Crystal & System & Functional & Remark & Result \\
\hline
SiO2 layer on Si(001) (model no. 2) & Si dangling bond (backed by three Si, a model of the Pb1 centre) near the interface, 1.1 Å into the Si from interface 2, total charge 0, reaction: Si• + H2 → Si-H + H & r2SCAN + harmonic transition-state theory & one path at one site in one model; the released atom ends up bonded, not free; only H's modes are counted; no tunnelling; the same calculation in HSE06 missed its lab check & kinetic isotope effect on the forward rate, hydrogen over deuterium (at 125 °C) 4.2; kinetic isotope effect on the forward rate, hydrogen over deuterium (at 400 °C) 2.8; kinetic isotope effect on the reverse rate, hydrogen over deuterium (at 125 °C) 3.1; kinetic isotope effect on the reverse rate, hydrogen over deuterium (at 400 °C) 2.0 \\
Si dangling bond backed by two Si and one O near the SiO2/Si0.75Ge0.25(001) interface, with the Si0.75Ge0.25 strained to Si & 0.7 Å into the Si0.75Ge0.25 from interface 2, total charge +1, reaction: among the atoms of Si-H + H on an anion, a step that breaks O-H and forms H-H & r2SCAN + harmonic transition-state theory & one path at one site in one model; a more direct path may be much lower; the H2 is bound to the site; only H's modes are counted; no tunnelling; the same calculation in HSE06 missed its lab check & kinetic isotope effect on the forward rate, hydrogen over deuterium (at 125 °C) 2.4; kinetic isotope effect on the forward rate, hydrogen over deuterium (at 400 °C) 1.8 \\
a Ge dangling bond (backed by two Ge and one O) near the interface of GeO2 on Ge(001) & 0.9 Å into the Ge from interface 1, total charge 0, reaction: Ge-H → H in one of that atom's back bonds & r2SCAN + harmonic transition-state theory & one path at one site in one model; only H's modes are counted; no tunnelling; not checked against measurements & kinetic isotope effect on the forward rate, hydrogen over deuterium (at 125 °C) 1.8; kinetic isotope effect on the forward rate, hydrogen over deuterium (at 400 °C) 1.6; kinetic isotope effect on the reverse rate, hydrogen over deuterium (at 125 °C) 1.4; kinetic isotope effect on the reverse rate, hydrogen over deuterium (at 400 °C) 1.4 \\
O vacancy in the vicinity of the a-In3GaZn2O8/a-Al2O3 interface & 0.4 Å into the amorphous Al2O3 from interface 2, total charge +2, reaction: H in the O vacancy + H on a nearby anion → the vacancy + H2 & r2SCAN + harmonic transition-state theory & one path at one site in one model; only H's modes are counted; no tunnelling; not checked against measurements & kinetic isotope effect on the forward rate, hydrogen over deuterium (at 125 °C) 3.7; kinetic isotope effect on the forward rate, hydrogen over deuterium (at 400 °C) 2.3; kinetic isotope effect on the reverse rate, hydrogen over deuterium (at 125 °C) 2.1; kinetic isotope effect on the reverse rate, hydrogen over deuterium (at 400 °C) 1.9 \\
O vacancy in the vicinity of the a-InGaZnO4/a-SiO2 interface & 1.6 Å into the amorphous SiO2 from interface 1, total charge 0, reaction: the O vacancy + H2 → 2 H on its cations & r2SCAN + harmonic transition-state theory & one path at one site in one model; the bonds that change differ from those named; may include a change elsewhere in the stack; only H's modes are counted; no tunnelling; not checked against measurements & kinetic isotope effect on the forward rate, hydrogen over deuterium (at 125 °C) 1.4; kinetic isotope effect on the forward rate, hydrogen over deuterium (at 400 °C) 1.7; kinetic isotope effect on the reverse rate, hydrogen over deuterium (at 125 °C) 2.2; kinetic isotope effect on the reverse rate, hydrogen over deuterium (at 400 °C) 1.7 \\
near-interfacial oxygen vacancy in the Al2O3/GaN(0001) system & 1.1 Å into the amorphous Al2O3 from interface 2, the N face, (000-1), of GaN against Al2O3, total charge +1, reaction: H in the O vacancy → the vacancy + H on a nearby anion & r2SCAN + harmonic transition-state theory & one path at one site in one model; only H's modes are counted; no tunnelling; not checked against measurements & kinetic isotope effect on the forward rate, hydrogen over deuterium (at 125 °C) 2.1; kinetic isotope effect on the forward rate, hydrogen over deuterium (at 400 °C) 1.7; kinetic isotope effect on the reverse rate, hydrogen over deuterium (at 125 °C) 4.6; kinetic isotope effect on the reverse rate, hydrogen over deuterium (at 400 °C) 2.6 \\
regular aluminum-oxygen bond near the interface of amorphous HfO2 on amorphous Al2O3 & 1.3 Å into the amorphous Al2O3 from interface 1, total charge 0, reaction: Al-O + H2 → Al-H + H-O & r2SCAN + harmonic transition-state theory & one path at one site in one model; the bonds that change differ from those named; only H's modes are counted, with one too many at the saddle; no tunnelling; not checked against measurements & kinetic isotope effect on the forward rate, hydrogen over deuterium (at 125 °C) 1.4; kinetic isotope effect on the forward rate, hydrogen over deuterium (at 400 °C) 1.3; kinetic isotope effect on the reverse rate, hydrogen over deuterium (at 125 °C) 1.6; kinetic isotope effect on the reverse rate, hydrogen over deuterium (at 400 °C) 1.2 \\
Si_3≡C• defect near the interface of SiO2 on the polar faces of 4H-SiC & 0.8 Å into the 4H-SiC from interface 2, the C face, (000-1), of 4H-SiC against SiO2, total charge 0, reaction: C• + HF → C-F + H & r2SCAN + harmonic transition-state theory & one path at one site in one model; only H's modes are counted; no tunnelling; not checked against measurements & kinetic isotope effect on the forward rate, hydrogen over deuterium (at 125 °C) 6.1; kinetic isotope effect on the forward rate, hydrogen over deuterium (at 400 °C) 2.8; kinetic isotope effect on the reverse rate, hydrogen over deuterium (at 125 °C) 1.3; kinetic isotope effect on the reverse rate, hydrogen over deuterium (at 400 °C) 1.4 \\
regular network O atom close to the interface of amorphous HfO2 on amorphous InGaZnO4 & 2.8 Å into the amorphous InGaZnO4 from interface 2, total charge +1, reaction: O-H → H on another O, sought towards the channel's middle & r2SCAN + harmonic transition-state theory & one path at one site in one model; only H's modes are counted; no tunnelling; not checked against measurements & kinetic isotope effect on the forward rate, hydrogen over deuterium (at 125 °C) 3.7; kinetic isotope effect on the forward rate, hydrogen over deuterium (at 400 °C) 2.4 \\
an N vacancy near the interface of Si2N2O on Si(001) & 0.2 Å into the Si from interface 1, total charge +2, reaction: H in the N vacancy → the vacancy + H on a nearby anion & r2SCAN + harmonic transition-state theory & one path at one site in one model; only H's modes are counted; no tunnelling; not checked against measurements & kinetic isotope effect on the forward rate, hydrogen over deuterium (at 125 °C) 1.8; kinetic isotope effect on the forward rate, hydrogen over deuterium (at 400 °C) 1.6; kinetic isotope effect on the reverse rate, hydrogen over deuterium (at 125 °C) 4.7; kinetic isotope effect on the reverse rate, hydrogen over deuterium (at 400 °C) 2.6 \\
regular network O atom close to the interface of amorphous Al2O3 on amorphous InGaZnO4 & 6.6 Å into the amorphous InGaZnO4 from interface 2, total charge +1, reaction: O-H → H on another O, sought towards the channel's middle & r2SCAN + harmonic transition-state theory & one path at one site in one model; may include a change elsewhere in the stack; only H's modes are counted; no tunnelling; not checked against measurements & kinetic isotope effect on the forward rate, hydrogen over deuterium (at 125 °C) 3.5; kinetic isotope effect on the forward rate, hydrogen over deuterium (at 400 °C) 2.3 \\
O vacancy in the vicinity of the a-SiO2/a-HfO2 interface & 2.0 Å into the amorphous HfO2 from interface 1, total charge +1, reaction: H in the O vacancy → the vacancy + H on a nearby anion & r2SCAN + harmonic transition-state theory & one path at one site in one model; only H's modes are counted; no tunnelling; not checked against measurements & kinetic isotope effect on the forward rate, hydrogen over deuterium (at 125 °C) 1.8; kinetic isotope effect on the forward rate, hydrogen over deuterium (at 400 °C) 1.6 \\